Computed values

With Stillinger-Weber (force field), we obtain for zinc-blende ZnS [F-43m] (+2% biaxial strain in the (111) plane) a total energy per atom referenced to zero strain of 4.576 meV/atom and a mean in-plane normal stress in the tension-positive convention of 1.882 GPa.

Calculations on AlGaPSb [#156] (+3% biaxial strain in the (0001) plane, other dimensions held) with PBE+D3 yield a total energy per atom referenced to zero strain of 18.43 meV/atom and a mean in-plane normal stress in the tension-positive convention of 3.682 GPa.

With SevenNet-0 (machine-learned potential), we obtain for B3PSb2 [#156] (+1% biaxial strain in the (0001) plane) a total energy per atom referenced to zero strain of 2.286 meV/atom and a mean in-plane normal stress in the tension-positive convention of 2.216 GPa.

Calculations on a 2D sheet of PtZrS4 (-0.8% uniaxial strain along a shortest lattice vector) with PET-OMat-S+D3(BJ) (machine-learned potential) yield a total energy per atom referenced to zero strain of 0.640 meV/atom and a uniaxial stress as force per unit width (positive for tension) of -0.722 N/m.